W2Mo2S3Se5 (P3m1), +1.6% biaxial strain in the (0001) plane; PBE+D3(BJ); energy relative to the unstrained cell 7.314 meV/atom; mean in-plane stress, positive in tension 3.847 GPa
ZnMg3S3Se (Pm, no. 6); GGA-PBEsol; hole mass (harmonic mean over directions) 0.506 m_e